Formula & Space group & System & Functional & Remark & Result \\
\hline
SnSi6C & P-42m & under biaxial strain of +2.4% in the (001) plane, other dimensions fixed & BLYP & - & E(ε) − E(0) 12.47 meV per atom; half-trace of the in-plane stress tensor (compression negative) 4.046 GPa \\
rhombohedral Al4C3 & - & - & rVV10 & - & calculated direct gap E_g,dir 2.138 eV \\
MgCdZnO3 (magnesium cadmium zinc oxide) & P3m1 & at 10 gigapascals & PBEsol+D3 & - & mean atomic volume 12 Å³ per atom \\
Sn3PbSi (tin lead silicide) & R3m & - & r2SCAN & - & mean atomic volume 33 Å³ per atom \\
Mg3Zn2Se2Te3 & R3m & - & PBEsol & - & electron effective mass 0.15 m₀ \\
TaAl & P63/mmc & - & optB88-vdW & - & density of electronic states g(E) within roughly 0.2 eV on either side of the Fermi level 0.491 states/eV per atom; mean carrier speed at the Fermi energy 5.754 10⁵ m/s \\
ZnYSn2 & I4/mmm & - & PBEsol & - & elastic stiffness coefficient c13 39.95 GPa; elastic stiffness coefficient c33 129.8 GPa; elastic stiffness coefficient c44 43.61 GPa; orientationally averaged unscreened plasma frequency 5.759 eV; ω_p (basal plane) 6.041 eV; unscreened plasma frequency along c 5.150 eV \\
CaMn2P2 (calcium manganese phosphide) & P-3m1 & uniaxial [0001] strain of -0.75% & SevenNet-l3i5 (machine-learned potential) & - & E(ε) − E(0) 0.304 meV per atom; uniaxial stress (+ tensile, − compressive) -0.769 GPa \\
Zn-Al compound Zn3Al & Pm-3m & - & SevenNet-l3i5 (machine-learned potential) & - & highest Γ-point phonon frequency of the simulation cell 214.4 cm⁻¹ \\
GaAlPAs & R3m & - & MS2 & - & calculated direct gap E_g,dir 1.782 eV \\
SnGe2N4 & Imma & (010) in-plane biaxial strain of +1% & r2SCANh & - & calculated direct gap E_g,dir 1.841 eV \\
In3B2As4Sb & R3m & - & PBEsol & doubtful & density of electronic states g(E) within roughly 0.2 eV on either side of the Fermi level 0.099 states/eV per atom \\
BaSrCdB2O6 & Cm & - & mTASK & doubtful & directionally averaged hole effective mass (harmonic mean) 1.409 m₀ \\
8H-SiC & - & - & PBEsol & - & softest optical mode frequency at q = 0 (negative if unstable) 109.3 cm⁻¹ \\
TiFeB2 (titanium iron boride) & Amm2 & - & MS-B86bl & - & density of electronic states g(E) within roughly 0.2 eV on either side of the Fermi level 0.336 states/eV per atom; mean carrier speed at the Fermi energy 2.980 10⁵ m/s; DOS spin polarization near E_F 32.56 %; highest spin magnetic moment among all atomic sites 1.849 μ_B \\
Cr4N (chromium nitride) & Cmmm & - & MACE-MPA-0 (machine-learned potential) & - & Hill-averaged shear modulus G_H 99.33 GPa; polycrystalline Young's modulus (Hill) 264.1 GPa; ν_H 0.329; v_L (polycrystal) 7.427 km s⁻¹; transverse elastic wave velocity in the polycrystal 3.747 km s⁻¹; elastic Debye temperature θ_D 572.6 K \\
MgCdZnSe3 & R3m & - & HISS & - & calculated E_g 2.5 eV \\
Pb3GeSe4 & R-3m & - & GFN1-xTB (tight binding) & - & bulk modulus B 98 GPa \\
GeSi5 & Imm2 & uniaxial [010] strain of -0.75% & Tersoff (force field) & - & E(ε) − E(0) 0.509 meV per atom; uniaxial stress (+ tensile, − compressive) -1.056 GPa \\
SnGe2STe2 & P3m1 & at 1 GPa & r2SCAN & - & ΔV/V_0 -3.153 % \\
CrNb2CN2 & Immm & (010) in-plane biaxial strain of -1.5% & HSE06 & - & total magnetic moment per atom 0.0 Bohr magnetons per atom \\
calcite CaCO3 & R-3c & +2.25% biaxial strain in the (10-10) plane, other dimensions held & LDA & - & calculated direct gap E_g,dir 5.020 eV \\
SrCu2Sn2 & C2/m & +2% uniaxial strain along [001] & HSE06 & - & softest optical mode frequency at q = 0 (negative if unstable) 90.25 cm⁻¹ \\
trigonal BaSi2 & - & at 2 gigapascals & PET-OMAD-S (machine-learned potential) & - & Hill-averaged shear modulus G_H 36.87 GPa; polycrystalline Young's modulus (Hill) 92.14 GPa; elastic stiffness coefficient c11 118.1 GPa; elastic stiffness coefficient c12 41.20 GPa; elastic stiffness coefficient c13 42.62 GPa; elastic stiffness coefficient c33 74.95 GPa \\
Rh-Ir compound Rh3Ir & Pm-3m & uniaxial [001] strain of -3% & PBEsol & without LO-TO splitting & ω_max(Γ) 248 cm⁻¹ \\
AgGeBi & P3m1 & - & r2SCAN-L & doubtful: the cell's symmetry or starting geometry may have kept it from a lower structure & density of electronic states g(E) within roughly 0.2 eV on either side of the Fermi level 0.453 states/eV per atom; mean carrier speed at the Fermi energy 7.873 10⁵ m/s \\
Fr2K3Cl5 (francium potassium chloride) & C2/m & - & PBEsol & - & softest optical mode frequency at q = 0 (negative if unstable) 31.02 cm⁻¹; ε_∞ (isotropic average) 2.490; direction-averaged n(0) 1.578 \\
MgScNO & P4/mmm & - & HISS & - & mean atomic volume 10 Å³ per atom \\
Na2MoO2S2 & C2/c & - & HSE06 & doubtful: it relaxed to a cell whose proportions differ from the given one's by over 8% & calculated direct gap E_g,dir 3.013 eV \\
AgCd2AlTe4 (silver cadmium aluminum telluride) & I-42m & (001) in-plane biaxial strain of +1.5% & PET-OMAD-S (machine-learned potential) & - & mean atomic volume 32 Å³ per atom \\
TlNbOBr4 & C2 & +3.6% shear strain between [010] and [100] & rev-vdW-DF2 & - & E(ε) − E(0) 1.340 meV per atom; shear component of the stress tensor 0.429 GPa \\
Nb-Ni compound NbNi2 & Immm & - & PBEsol & - & bulk modulus B 220 GPa \\